DFT-r2SCAN gives Sc2B (scandium boride) (space group P-3m1) an enthalpy of formation of -0.43 eV/atom.

DFT-r2SCAN gives Fe5Co3Al20 intermetallic (space group Amm2) a maximum on-site magnetic moment of 1.93 Bohr magnetons, a saturation magnetization of 0.07 T, an abs(P(E_F)) of 23 % and an E(lowest non-FM order) − E(FM) of -20 meV per magnetic atom.

r²SCAN+U gives Cu3Co9O16 (space group P-4m2) a shear modulus of 86 GPa and a modulus of elasticity of 229 GPa.

r²SCAN+rVV10 predicts that AlNbMoO7 (aluminum niobium molybdenum oxide) (space group Cm) (without spin polarization) has a volume of 12.5 A^3/atom.

r²SCAN+rVV10 gives BiI2F (space group P-3m1) a volume of 29.1 A^3/atom.

r²SCAN+rVV10 gives Ag2FeSbC2O4F12 (space group Cm) a net spin moment of 0.23 μB per atom.

DFT-r2SCAN gives Sc3Co3GaGe2 (space group P-62m) a volumetric mass density of 6.22 g cm⁻³, a ΔE vs. competing phases of 12 meV atom⁻¹, a crystal binding energy relative to isolated atoms of 4.71 eV/atom and a DOS at E_F of 0.36 per eV per atom.

Experiment gives Ga2O (phase not stated) a density of 4.77 g/cm³. DFT-r2SCAN predicts that Ga2O (space group P-3m1) has a volumetric mass density of 6.12 g cm⁻³, a ΔE vs. competing phases of 170 meV atom⁻¹, a crystal binding energy relative to isolated atoms of 3.85 eV/atom and a DOS at E_F of 0.19 per eV per atom.

DFT-r2SCAN predicts that Sr3RuO5 (space group Immm) has a calculated energy gap of 0.00 eV.

DFT-r2SCAN predicts that Co6ZnAl intermetallic (space group P4/mmm) has a volume of 11.3 A^3/atom.

DFT-r2SCAN predicts that KAuO2 (space group P21/c) has a K_0 of 64 GPa.

DFT-r2SCAN predicts that the SrSiN2(010) surface (space group Cmce) has a surface energy per unit area of 0.68 J m-2.

DFT-r2SCAN predicts that MnScN2 (space group P-4b2) has a maximum on-site magnetic moment of 3.20 Bohr magnetons, a saturation magnetization of 0.00 T, an abs(P(E_F)) of 0.00 % and an E(lowest non-FM order) − E(FM) of -98.6 meV per magnetic atom.

DFT-r2SCAN gives Sr2CaH6 (strontium calcium hydride) (space group P-62m) a first-stage gravimetric H2 release capacity of 2.73 %.

DFT-r2SCAN gives Ni4Si3 (nickel silicide) (space group Pnma) a volumetric mass density of 6.62 g cm⁻³, a ΔE vs. competing phases of 29 meV atom⁻¹, a crystal binding energy relative to isolated atoms of 5.13 eV/atom and a DOS at E_F of 0.46 per eV per atom.

DFT-r2SCAN predicts that Mn2Ir4Al3 intermetallic (space group I4/mmm) has a maximum on-site magnetic moment of 3.76 Bohr magnetons, a saturation magnetization of 0.00 T, an abs(P(E_F)) of 0.00 % and an E(lowest non-FM order) − E(FM) of -379.7 meV per magnetic atom.